[r2SCAN+rVV10] wz-Al0.75Sc0.25N with a cation-site La concentration of 8.33%, (0001) film at +2% biaxial strain, one quasi-random Al32Sc12La4N48 cell, uniform polarization reversal through the layered hexagonal structure (remark: this method missed its lab check; real films switch at far lower fields): ideal coercive field from the steepest point of the switching energy profile, forward = 21.5 MV/cm, Ec,int from the path's maximum slope, backward direction = 20.2 MV/cm